crystal & symmetry & theory & result \\
\hline
ThVO3 & Pnma & r²SCAN+U & formation energy per atom -3.34 eV atom⁻¹ \\
LiGaSn & P63mc & DFT-r2SCAN & V/N 21.0 Å³ per atom \\
Cs2SiF6 & Fm-3m & DFT-HSE06 & computed minimum direct band gap 9.07 eV; density 3.69 g cm⁻³; energy relative to the most stable decomposition products -90 meV/atom \\
LiTaWO6 & R3 & DFT-r2SCAN & density 6.84 g cm⁻³; energy relative to the most stable decomposition products 101 meV/atom; crystal binding energy relative to isolated atoms 6.41 eV atom⁻¹ \\